First-principles data

According to G0W0 from r²SCAN, hexagonal MoN (space group P63/mmc, No. 194) has a lifetime of electrons at 2 eV by G0W0 of 6.7 fs, an inelastic mean free path of electrons at 2 eV by G0W0 of 2.2 nm, an inelastic mean free path of electrons at 5 eV by G0W0 of 0.5 nm, a lifetime of holes at 2 eV by G0W0 of 6.9 fs and an inelastic mean free path of holes at 2 eV by G0W0 of 3.3 nm. At the G0W0 from r²SCAN level, MoPt2-type VPt2 shows a lifetime of electrons at 2 eV by G0W0 of 4.3 fs, an inelastic mean free path of electrons at 2 eV by G0W0 of 1.0 nm, an inelastic mean free path of electrons at 5 eV by G0W0 of 1.34 nm, a lifetime of holes at 2 eV by G0W0 of 6.2 fs and an inelastic mean free path of holes at 2 eV by G0W0 of 1.9 nm. According to G0W0 from r²SCAN, tetragonal MgZr4N5 (space group I4/m, No. 87) has a lifetime of electrons at 2 eV by G0W0 of 7.1 fs, an inelastic mean free path of electrons at 2 eV by G0W0 of 4.5 nm, an inelastic mean free path of electrons at 5 eV by G0W0 of 1.2 nm, a lifetime of holes at 2 eV by G0W0 of 5.0 fs and an inelastic mean free path of holes at 2 eV by G0W0 of 3.74 nm. At the G0W0 from r²SCAN level, monoclinic Zr2NiCu (space group P21/m, No. 11) shows a lifetime of electrons at 2 eV by G0W0 of 4.1 fs, an inelastic mean free path of electrons at 2 eV by G0W0 of 1.3 nm, an inelastic mean free path of electrons at 5 eV by G0W0 of 0.4 nm, a lifetime of holes at 2 eV by G0W0 of 7.5 fs and an inelastic mean free path of holes at 2 eV by G0W0 of 0.9 nm. At the G0W0 from r²SCAN level, RuPt3 (space group P4/mmm) shows a lifetime of electrons at 2 eV by G0W0 of 3.6 fs, an inelastic mean free path of electrons at 2 eV by G0W0 of 4.5 nm, an inelastic mean free path of electrons at 5 eV by G0W0 of 2.5 nm, a lifetime of holes at 2 eV by G0W0 of 3.6 fs and an inelastic mean free path of holes at 2 eV by G0W0 of 1.8 nm. At the G0W0 from r²SCAN level, tetragonal LaZrIr (space group P4/nmm, No. 129) shows a lifetime of electrons at 2 eV by G0W0 of 8.3 fs, an inelastic mean free path of electrons at 2 eV by G0W0 of 1.1 nm, an inelastic mean free path of electrons at 5 eV by G0W0 of 0.3 nm, a lifetime of holes at 2 eV by G0W0 of 6.0 fs and an inelastic mean free path of holes at 2 eV by G0W0 of 1.31 nm. According to G0W0 from r²SCAN, Cr2B (space group I4/mcm) has a lifetime of electrons at 2 eV by G0W0 of 4.0 fs, an inelastic mean free path of electrons at 2 eV by G0W0 of 0.8 nm, an inelastic mean free path of electrons at 5 eV by G0W0 of 0.5 nm, a lifetime of holes at 2 eV by G0W0 of 5.6 fs and an inelastic mean free path of holes at 2 eV by G0W0 of 1.5 nm. According to G0W0 from r²SCAN, cubic Ta3Al (space group Pm-3n, No. 223) has a lifetime of electrons at 2 eV by G0W0 of 5.8 fs, an inelastic mean free path of electrons at 2 eV by G0W0 of 3.6 nm, an inelastic mean free path of electrons at 5 eV by G0W0 of 0.6 nm, a lifetime of holes at 2 eV by G0W0 of 3.7 fs and an inelastic mean free path of holes at 2 eV by G0W0 of 1.0 nm. At the G0W0 from r²SCAN level, orthorhombic Ni2Ge shows a lifetime of electrons at 2 eV by G0W0 of 7.0 fs, an inelastic mean free path of electrons at 2 eV by G0W0 of 4.1 nm, an inelastic mean free path of electrons at 5 eV by G0W0 of 1.8 nm, a lifetime of holes at 2 eV by G0W0 of 3.8 fs and an inelastic mean free path of holes at 2 eV by G0W0 of 0.3 nm. According to G0W0 from r²SCAN, B19 WIr (space group Pmma) has a lifetime of electrons at 2 eV by G0W0 of 11.3 fs, an inelastic mean free path of electrons at 2 eV by G0W0 of 4.7 nm, an inelastic mean free path of electrons at 5 eV by G0W0 of 1.6 nm, a lifetime of holes at 2 eV by G0W0 of 7.6 fs and an inelastic mean free path of holes at 2 eV by G0W0 of 2.9 nm. According to G0W0 from r²SCAN, Y4Co3Cu (space group Pmm2) has a lifetime of electrons at 2 eV by G0W0 of 3.4 fs, an inelastic mean free path of electrons at 2 eV by G0W0 of 1.0 nm, an inelastic mean free path of electrons at 5 eV by G0W0 of 0.3 nm, a lifetime of holes at 2 eV by G0W0 of 4.4 fs and an inelastic mean free path of holes at 2 eV by G0W0 of 0.3 nm. At the G0W0 from r²SCAN level, Nb3P2 (space group P4/m) (start: r²SCAN) shows a lifetime of electrons at 2 eV by G0W0 of 7.0 fs, an inelastic mean free path of electrons at 2 eV by G0W0 of 1.9 nm, a lifetime of holes at 2 eV by G0W0 of 8.3 fs, an inelastic mean free path of holes at 2 eV by G0W0 of 1.62 nm and an inelastic mean free path of electrons at 5 eV by G0W0 of 0.4 nm.